Calculated properties

CsHoCdTe3 (Cmcm) (at 300 K) was studied in r²SCAN+rVV10, where its frequency below which heat is carried in 100 nm grains (50%) equals 34 cm-1 and its frequency below which heat is carried in 100 nm grains (90%) equals 87 cm-1. BiWO4F (C2/m) was studied in r²SCAN (remark: without LO-TO splitting), where its highest zone-center phonon frequency equals 990 cm-1. NiAs-type CuSn (P63/mmc) was studied in PBEsol+SOC, where its resistivity rise at 300 K equals 0.35 % per K, its resistivity at 77 K equals 1.1 μΩ cm, its resistivity of 8nm wire along best of three axes at 300 K equals 16 μΩ cm, its current weighted mean free path at 300 K equals 17 nm, its Drude lifetime at 300 K equals 13 fs and its electronic thermal conductivity by Wiedemann Franz at 300 K equals 130 W/(m K). Within r²SCAN, AgCuS (Pnma) is found to have a highest polar longitudinal frequency of 337 cm-1. Within r²SCAN+U and HSE06, Ca5Co2Sc2O12 (C2) (remark: signs depend on the cell's orientation) is found to have a piezoelectric strain coefficient (d34) of 2.0 pC/N and a piezoelectric strain coefficient (d36) of -1.0 pC/N. Cs2VF4 (I4/mmm) was studied in r²SCAN+U (remark: without LO-TO splitting), where its highest zone-center phonon frequency equals 390 cm-1. Ni2Ga3 (P-3m1) was studied in r²SCAN, where its rms displacement at 298 K (Ni, c) equals 0.068 Å, its rms displacement at 298 K (Ni, perpendicular to c) equals 0.074 Å, its rms displacement at 298 K (Ga, c) equals 0.079 Å and its rms displacement at 298 K (Ga, perpendicular to c) equals 0.080 Å. Within r²SCAN+U, CuCr2O4 (I4_1/amd) (for T = 600 K) is found to have a frequency below which heat is carried (50%) of 86 cm-1 and a frequency below which heat is carried (90%) of 320 cm-1. SrAg2SnSeS3 (P1) (for T = 300 K) was studied in r²SCAN+rVV10, where its cubic forces at classical thermal displacements percent of harmonic equals 22, its four phonon percent of heat carrying phonons scattering equals 19 and its tunnelling percent of conductivity equals 32. Within r²SCAN, ErVO4 (I4_1/a) is found to have a vibrational free energy (50 K) of 72 meV/atom, a vibrational free energy (100 K) of 71 meV/atom, a vibrational free energy (200 K) of 62 meV/atom, a vibrational free energy (298 K) of 46 meV/atom, a vibrational free energy (600 K) of -38 meV/atom and a vibrational free energy (1000 K) of -203 meV/atom. Within r²SCAN+U, MgNiCo3O8 (R-3m) (for T = 300 K) is found to have a cubic forces at classical thermal displacements percent of harmonic of 13, a four phonon percent of heat carrying phonons scattering of 3 and a tunnelling percent of conductivity of 2. Holes in Ga2GeO4 (Ama2) was studied in r²SCAN+SOC, where its Seebeck coefficient at 900 K (doping 1e+18 per cm³) equals 813 μV/K, its Seebeck coefficient at 900 K (doping 1e+19 per cm³) equals 615 μV/K, its Seebeck coefficient at 900 K (doping 1e+20 per cm³) equals 417 μV/K and its Seebeck coefficient at 900 K (doping 1e+21 per cm³) equals 220 μV/K.